[PBEsol] Si4C3Ge [P-4m2], neutral Si vacancy (next to 4 C), 32-atom cell: density of states within about 0.4 eV of the Fermi energy = 0.173 states/eV per atom
[r²SCAN+SOC] TiTaSi4 [F222], neutral Si vacancy (10-fold site), 36-atom cell: density of states within about 0.4 eV of the Fermi energy = 0.309 states/eV per atom
[rVV10] tetragonal Zr₂PtZn [P4mm], Al_Zn, 25% Al substitution: density of states within about 0.4 eV of the Fermi energy = 0.616 states/eV per atom
[LDA] Ge2Si4C [Cm]: density of states within about 0.4 eV of the Fermi energy = 0.072 states/eV per atom
[PBE] tetragonal Ca₄AlBi [P4mm] (remark: doubtful): density of states within about 0.4 eV of the Fermi energy = 0.690 states/eV per atom
[PBE] rhombohedral HgGeSb₂ [R3m], Si_Sb (next to 3 Ge and 1 Hg), 25% Si substitution: density of states within about 0.4 eV of the Fermi energy = 0.331 states/eV per atom
[LDA] trigonal PtSeTe [P3m1], neutral Te_Se, 27-atom supercell (remark: doubtful): density of states within about 0.4 eV of the Fermi energy = 0.340 states/eV per atom
[WC] cubic MnCoAlSi [F4̄3m], Bi_Si, substitution level 1/8 (remark: doubtful): density of states within about 0.4 eV of the Fermi energy = 0.633 states/eV per atom
[optB88-vdW] trigonal Ge₂SbAuTe₅ [P3m1], I_Te (next to 6 Ge), substitution level 1/20: density of states within about 0.4 eV of the Fermi energy = 0.477 states/eV per atom
[PBEsol] tetragonal Tc₂Al [I4/mmm]: density of states within about 0.4 eV of the Fermi energy = 0.484 states/eV per atom
[PBEsol] Al4Hf2C5 [R-3m]: density of states within about 0.4 eV of the Fermi energy = 0.148 states/eV per atom
[r²SCAN] rhombohedral HfNbCN [R3m], Cl_C, substitution level 1/7: density of states within about 0.4 eV of the Fermi energy = 0.364 states/eV per atom
[PBE] half-Heusler LuPtBi: density of states within about 0.4 eV of the Fermi energy = 0.077 states/eV per atom
[PBE] WSnS3Se, sheet: density of states within about 0.4 eV of the Fermi energy = 0.335 states/eV per atom
[r²SCAN+D3(BJ)] HfZrSe2Te2 [P-3m1] (remark: doubtful): density of states within about 0.4 eV of the Fermi energy = 0.215 states/eV per atom
[r²SCAN] Cr3Si-type Nb₃Rh, neutral v_Rh, 32-atom supercell: density of states within about 0.4 eV of the Fermi energy = 0.880 states/eV per atom
[r²SCAN] rhombohedral Ta₂V₃Mn [R3̄m], Ti_Ta, 12.5% Ti substitution: density of states within about 0.4 eV of the Fermi energy = 0.526 states/eV per atom
[r²SCAN+SOC] triclinic GeSi₉C₂ [P1], neutral v_Si (site 9 of 9), 24-atom supercell: density of states within about 0.4 eV of the Fermi energy = 0.203 states/eV per atom
[PBEsol] tetragonal TiGaAl [I4₁md] (remark: doubtful: the average over energy may be far from the value at the Fermi level itself, and can even change the other way): density of states within about 0.4 eV of the Fermi energy = 0.427 states/eV per atom
[GFN1-xTB (tight binding)] trigonal NbMoSSe₃ [P3m1], As_S, substitution level 1/4 (remark: doubtful: it relaxed to a cell whose proportions differ from the given one's by over 8%): density of states within about 0.4 eV of the Fermi energy = 0.582 states/eV per atom
[optB88-vdW] SnPtSe4 [P-3m1]: density of states within about 0.4 eV of the Fermi energy = 0.206 states/eV per atom
[LDA] Li [Im-3m], neutral Li interstitial, 54-atom cell: density of states within about 0.4 eV of the Fermi energy = 0.482 states/eV per atom
[LDA] monoclinic Hf₂TiN₃ [C2/m]: density of states within about 0.4 eV of the Fermi energy = 0.376 states/eV per atom
[LDA] trigonal Si₃Ge₂Sn [P3m1], neutral v_Si (next to 3 Si and 1 Sn), 24-atom supercell: density of states within about 0.4 eV of the Fermi energy = 0.274 states/eV per atom